Calculations on the gas-phase dissociative electron attachment e⁻ + RhCp(NH3) → RhCp⁻ + NH3 with B2GP-PLYP-D3(BJ)//ωB97X-D3(BJ) (remark: not checked against measurements) yield an Eth (thermochemical, 0 K) of 0.48 eV.
Calculations on the gas-phase dissociative electron attachment e⁻ + HfHCl3 → HfHCl2 + Cl⁻ with B2GP-PLYP-D3(BJ)//ωB97X-D3(BJ) (remark: not checked against measurements) yield an Eth (thermochemical, 0 K) of 1.92 eV.
With r2SCAN-D4//ωB97X-D3(BJ), we obtain for the gas-phase dissociative electron attachment e⁻ + SiCl2(NMe2) → SiCl(NMe2)⁻ + Cl (remark: not checked against measurements) an Eth (thermochemical, 0 K) of 2.58 eV.
With B2GP-PLYP-D3(BJ)//ωB97X-D3(BJ), we obtain for the gas-phase dissociative ionization e⁻ + NHBr2 → NHBr + Br⁺ + 2 e⁻ (remark: not checked against measurements) an Eth (thermochemical, 0 K) of 13.27 eV.
Calculations on the F-loss channel forming SiF⁻ in DEA to gaseous SiF₂ with r2SCAN-D4//ωB97X-D3(BJ) (remark: not checked against measurements) yield an Eth (thermochemical, 0 K) of 5.49 eV.
Calculations on dissociative electron attachment to gas-phase Te(SH) giving Te⁻ + SH with r2SCAN-D4//ωB97X-D3(BJ) (remark: not checked against measurements) yield an Eth (thermochemical, 0 K) of 0.43 eV.
With r2SCAN-D4//ωB97X-D3(BJ), we obtain for the ionizing electron collision that splits a free GeS molecule to give S + Ge⁺ + 2e (remark: not checked against measurements) an Eth (thermochemical, 0 K) of 13.65 eV.
Calculations on the gas-phase dissociative electron attachment e⁻ + TeO2Cl2 → TeOCl2 + O⁻ with B2GP-PLYP-D3(BJ)//ωB97X-D3(BJ) (remark: not checked against measurements) yield an Eth (thermochemical, 0 K) of 0.54 eV.
With B2GP-PLYP-D3(BJ)//ωB97X-D3(BJ), we obtain for the gas-phase dissociative electron attachment e⁻ + Ti(allyl)Cl3 → Ti(allyl)Cl2 + Cl⁻ (remark: not checked against measurements) an Eth (thermochemical, 0 K) of 0.20 eV.
With ωB97M-V//ωB97X-D3(BJ), we obtain for the gas-phase dissociative ionization e⁻ + TaCl4(OMe) → TaCl4 + OCH3⁺ (rearranged) + 2 e⁻ (remark: not checked against measurements) an Eth (thermochemical, 0 K) of 11.11 eV.
Calculations on the gas-phase dissociative ionization e⁻ + CoF3 → CoF2 + F⁺ + 2 e⁻ with ωB97M-V//ωB97X-D3(BJ) (remark: not checked against measurements) yield an Eth (thermochemical, 0 K) of 20.33 eV.
With ωB97M-V//ωB97X-D3(BJ), we obtain for dissociative electron ionisation of an isolated VF₄ molecule giving neutral VF₃, F⁺ and 2 outgoing electrons (remark: not checked against measurements; a structure keeps a stray imaginary mode) an Eth (thermochemical, 0 K) of 21.95 eV.
With r2SCAN-D4//ωB97X-D3(BJ), we obtain for the gas-phase dissociative electron attachment e⁻ + Hdmae → (CH3)2NCH2CH2 + OH⁻ (parent molecule: 2-dimethylaminoethanol) (remark: not checked against measurements) an Eth (thermochemical, 0 K) of 2.17 eV.
Calculations on the gas-phase dissociative ionization e⁻ + SeH(OMe) → Se(OMe)⁺ + H + 2 e⁻ with B2GP-PLYP-D3(BJ)//ωB97X-D3(BJ) (remark: not checked against measurements) yield an Eth (thermochemical, 0 K) of 11.50 eV.
With CCSD(T)//ωB97X-D3(BJ), we obtain for the Cl-loss channel forming ZrH₃⁻ in DEA to gaseous ZrH₃Cl (remark: not checked against measurements; a ground state's spin is unsure) an Eth (thermochemical, 0 K) of 4.58 eV.
Calculations on the gas-phase dissociative electron attachment e⁻ + SiPhF3 → SiF3 + Ph⁻ with r2SCAN-D4//ωB97X-D3(BJ) (remark: not checked against measurements) yield an Eth (thermochemical, 0 K) of 3.50 eV.
Calculations on the gas-phase ion-pair formation e⁻ + SiCl2(NiPr2) → SiCl2⁻ + NiPr2⁺ (rearranged) + e⁻ with ωB97M-V//ωB97X-D3(BJ) (remark: not checked against measurements) yield an Eth (thermochemical, 0 K) of 6.06 eV.
Calculations on the gas-phase dissociative electron attachment e⁻ + Mo(NtBu)H → MoH + NtBu⁻ with r2SCAN-D4//ωB97X-D3(BJ) (remark: not checked against measurements) yield an Eth (thermochemical, 0 K) of 3.65 eV.
With B2GP-PLYP-D3(BJ)//ωB97X-D3(BJ), we obtain for the gas-phase dissociative electron attachment e⁻ + C3F6 → CF2CFCF2⁻ + F (parent molecule: hexafluoropropene) (remark: not checked against measurements) an Eth (thermochemical, 0 K) of 3.57 eV.
With PBE0-D3(BJ)//ωB97X-D3(BJ), we obtain for the gas-phase ion-pair formation e⁻ + SiMe2(OSiMe3)2 → (CH3)3SiOSi(CH3)2OSi(CH2)(CH3)2⁺ (rearranged) + H⁻ + e⁻ (parent molecule: octamethyltrisiloxane) (remark: not checked against measurements) an Eth (thermochemical, 0 K) of 9.35 eV.
With PBE0-D3(BJ)//ωB97X-D3(BJ), we obtain for the gas-phase dissociative electron attachment e⁻ + Ti(CF3)(OMe)3 → Ti(OMe)3 + CF3⁻ (remark: not checked against measurements) an Eth (thermochemical, 0 K) of 0.97 eV.
With r2SCAN-D4//ωB97X-D3(BJ), we obtain for the gas-phase dissociative electron attachment e⁻ + V(NEtMe)4 → V(NEtMe)3 + NEtMe⁻ (remark: not checked against measurements) an Eth (thermochemical, 0 K) of 2.43 eV.
Calculations on the gas-phase dissociative electron attachment e⁻ + Ru(CO)4(NMe3) → Ru(CO)3(NMe3)⁻ + CO with PBE0-D3(BJ)//ωB97X-D3(BJ) (remark: not checked against measurements) yield an Eth (thermochemical, 0 K) of 0.55 eV.
Calculations on the gas-phase dissociative ionization e⁻ + LaCl2(NMe2) → LaCl(NMe2) + Cl⁺ + 2 e⁻ with ωB97M-V//ωB97X-D3(BJ) (remark: not checked against measurements) yield an Eth (thermochemical, 0 K) of 18.44 eV.
With r2SCAN-D4//ωB97X-D3(BJ), we obtain for the gas-phase dissociative ionization e⁻ + MoO2Cl(OiPr) → MoO2Cl + OiPr⁺ (rearranged) + 2 e⁻ (remark: not checked against measurements) an Eth (thermochemical, 0 K) of 10.01 eV.
Calculations on the I-loss channel forming SiCl₃⁻ in DEA to gaseous SiCl₃I with PBE0-D3(BJ)//ωB97X-D3(BJ) (remark: not checked against measurements) yield an Eth (thermochemical, 0 K) of 0.26 eV.
Calculations on the gas-phase dissociative electron attachment e⁻ + InMe(NH2)2 → In(NH2)2⁻ + CH3 with B2GP-PLYP-D3(BJ)//ωB97X-D3(BJ) (remark: not checked against measurements) yield an Eth (thermochemical, 0 K) of 0.85 eV.
Calculations on the dipolar dissociation (DD) channel e + Hf(SiCl₃)Cl₃ → Cl⁻ + [Hf(SiCl₃)Cl₂]⁺ + e (gas phase, rearranged cation) with r2SCAN-D4//ωB97X-D3(BJ) (remark: not checked against measurements) yield an Eth (thermochemical, 0 K) of 7.97 eV.
With ωB97M-V//ωB97X-D3(BJ), we obtain for the gas-phase dissociative ionization e⁻ + GeMe2F → GeMe2 + F⁺ + 2 e⁻ (remark: not checked against measurements; a structure keeps a stray imaginary mode) an Eth (thermochemical, 0 K) of 21.73 eV.
With r2SCAN-D4//ωB97X-D3(BJ), we obtain for the gas-phase dissociative ionization e⁻ + Ir(C5Me5)(C2H4)2 → Ir(C2H4)2⁺ + C5Me5 + 2 e⁻ (remark: not checked against measurements; a ground state's spin is unsure) an Eth (thermochemical, 0 K) of 11.08 eV.
With ωB97M-V//ωB97X-D3(BJ), we obtain for IrCl(CO)⁻ formation from gaseous IrCl(CO)₂ by electron-induced dipolar dissociation with loss of CO⁺ (remark: not checked against measurements) an Eth (thermochemical, 0 K) of 13.31 eV.
With CCSD(T)//ωB97X-D3(BJ), we obtain for the gas-phase dipolar dissociation e⁻ + BiI → Bi⁺ + I⁻ + e⁻ (remark: not checked against measurements; an atom's spin-orbit lowering may be too small) an Eth (thermochemical, 0 K) of 6.29 eV.